First-principles data

gas-phase reaction HfCl4 + Si(CH3)(OSiH3)3 → Hf(CH3)Cl3 + SiCl(OSiH3)3, second reactant: a molecular model of a methyl; surface modeled: a low-k organosilicate by ωB97X-D3(BJ) (remark: another of the model's groups binds in the highest saddle, which may lie too low) => activation entropy ΔS‡ at 298 K and 1 bar for the singlet pathway from isolated reactants -212.6 J/(mol K), ZPE correction to the singlet barrier height measured from the isolated reactants 4.8 kJ/mol
CF3C(O)CC(CF3)O(a) → CC(CF3)O(a) + CF3CO(a) on the ruthenium (0001) surface by optB88-vdW//rev-vdW-DF2 (remark: the same calculation in rev-vdW-DF2 missed its lab check) => activation energy from the adsorbed reactant 0.68 eV
amorphous InGaZnO_x (In/Ga/Zn molar ratio 10/1/1), O atom (bonded to 4 In at 2.15 to 2.42 Å), defect-free, quenched sample 3 by r²SCAN with semicore states (remark: such values missed their lab check; a learned potential made the glass) => nuclear quadrupole coupling constant C_Q of ¹⁷O 2.99 MHz
LiNbO3-type lithium metatantalate, N-for-O substitution (N_{O}) by r²SCAN with HSE06 band edges (remark: a further charge may be stable; this method missed its lab check) => most positive stable charge state 5 e, lower end of the stable charge-state range -1 e
additional C atom in a-W2N, mean over cells, no tunneling by RPBE + harmonic transition-state theory on rescaled r²SCAN geometries and vibrations (remark: not checked against measurements; the glass itself settled at a site, which makes this unsure; for H in metallic glasses such barriers are mostly above the measured ones; a learned potential made the glass; may be off by several orders of magnitude) => log₁₀(D/m² s⁻¹) at 25 °C -51.3, log₁₀(D/m² s⁻¹) at 100 °C -42.3, log₁₀(D/m² s⁻¹) at 400 °C -26.4
gaseous RuF2(OH)⁻, quintet, anion of: difluoro(hydroxo)ruthenium by r²SCAN-D4//ωB97X-D3(BJ) (remark: the singlet is spin-contaminated, so the true gap may differ much; a ground state's spin is unsure) => spin-splitting energy E_singlet − E_quintet (no ZPE) 0.56 eV
polar o-ZrO2 co-doped with cation-site Sc (12.5%) and anion-site F (6.25%), stress-free, one quasi-random Zr28Sc4O60F4 cell by r²SCAN+rVV10 => unit-cell volume per cation site 33.85 Å³, mean anion polar displacement (fluorite reference) 0.286 Å
the aqueous cleavage of the In-O bond of In(OH)2(H2O)-OIn(OH)2(H2O) (a cluster model of In2O3) by H2SO4, 3 further explicit waters, etchant at 1 mol/L, its parts already together, a path on which the metal first binds the new group by LC-ωPBE-D3(BJ)/SMD//B3LYP-D4 (remark: this method missed its lab check; includes the metal's uptake of water; the metal may hold too few waters; forms with a further bridge, which can be much lower, were left out) => G_rel of the reactant complex (RC) at 25 °C, with the infinitely separated reactants set to zero -124.3 kJ/mol, free energy of the In–O bond-forming transition state TS1 relative to the isolated reactants at 25 °C -109.5 kJ/mol, ΔG(INT1) at 25 °C relative to separated reactants (scissile bond intact, incoming non-water ligand coordinated to the metal) -152.1 kJ/mol, Gibbs free energy change from the isolated reactants to the second transition state (involving 2 H transfers) at 25 °C -110.9 kJ/mol, second-intermediate free energy referenced to the free reactants (bond not yet broken, entering group other than water bonded to the metal, 25 °C) -112.8 kJ/mol, Gibbs energy ΔG of the In–O bond-breaking transition state TS3 at 25 °C referenced to infinitely separated reactants -96.8 kJ/mol
polar orthorhombic (Pca21) Hf0.5Zr0.5O2 with Gd on 12.5% of the cation sites and compensating vacancies on 3.12% of the O sites, (111) film at 0% biaxial strain, one quasi-random Hf14Zr14Gd4O62 cell, single domain, axis 1 the long one and 3 along the polarization as counted from fluorite by DFT-LDA (remark: not checked against measurements) => 33 component of the piezoelectric stress tensor e -0.83 C/m2, 31 component of the piezoelectric stress tensor e 0.20 C/m2, 32 component of the piezoelectric stress tensor e -1.01 C/m2, 15 component of the piezoelectric stress tensor e 0.27 C/m2, 24 component of the piezoelectric stress tensor e 0.89 C/m2
*CH2NH → *CH2 + *NH on the Si-terminated (112) facet of tetragonal-phase WSi2 by harmonic transition-state theory on RPBE//rev-vdW-DF2 => log10(kf/s⁻¹) at 200 °C -0.8, log10(kf/s⁻¹) at 300 °C 1.7, log10(kf/s⁻¹) at 400 °C 3.5, log10 of the reaction probability per incident gas molecule at 300 °C -5.9
H-terminated Si(100)-(2×1) (one H per dimer atom), etch step (*Si)2(*SiH)SiF + HF(g) + H2O(g) → (*Si)2SiF2 + *SiH2 + H2O(g) (HF breaking the Si-Si dimer bond, with H2O as the proton's relay; doped with P; P in place of a subsurface Si, two bonds from the site), 1.18 nm² cell by r²SCAN+rVV10 (remark: a state is metallic, and so sensitive to the k-mesh; for very heavy doping, and the dopant's effect is uncertain by about 0.1 eV) => ZPE contribution to the overall reaction energy (reactants and products both separated) 0.04 eV
wurtzite AlN (P63mc), Cd on Al's site, net spin 1 μB at charge 0 and 0 μB at charge -1 by HISS (remark: such barriers missed their lab check, and real ones can be far lower) => Marcus barrier for hole capture in charge state -1 0.14 eV
*Al(C2H5)Br2 → *Al(C2H5)Br + *Br on Al3Ti(110) (Al-terminated) by optB88-vdW//rev-vdW-DF2 (remark: this method puts whole depositions too far uphill) => reaction energy with each species adsorbed separately 0.14 eV
amorphous In-Ga-Zn oxide (In:Ga:Zn = 1:1:4), O atom (bonded to 4 Zn at 1.98 to 2.14 Å), defect-free, quenched sample 3 by r²SCAN with semicore states (remark: such values missed their lab check; a learned potential made the glass) => nuclear quadrupole coupling constant C_Q of ¹⁷O -3.48 MHz
Heusler LuPd2In (Fm-3m), r2SCAN structure by PBEsol + Boltzmann transport with a constant relaxation time (remark: the same calculation in r2SCAN missed its lab check on Hall coefficients for a constant mean free path; the mean Hall coefficient's sign depends on the scattering that is assumed) => ordinary RH (295 K, B → 0) 0.001 ×10⁻¹⁰ m³/C
cubic cobalt disilicide (CoSi2) (Fm-3m, cubic), fluorite-type structure, in tension along [110], other stresses relaxed by DFT (PBEsol) (remark: past the first instability in r2SCAN) => true tensile stress at 14.4% strain 27.4 GPa, true tensile stress at 15% strain 27.4 GPa, true tensile stress at 15.3% strain 25.6 GPa, true tensile stress at 15.6% strain 25.0 GPa, true tensile stress at 16.2% strain 24.3 GPa, true tensile stress at 17.5% strain 23.2 GPa